Computed values

AlP(100) covered by ScSe(100) was studied in r2SCAN+rVV10 with HSE06 band edges (remark: this method failed a lab check: a barrier's change between two metals on one substrate), where its n-type Schottky barrier equals 0.44 eV and its p-type Schottky barrier equals 1.83 eV.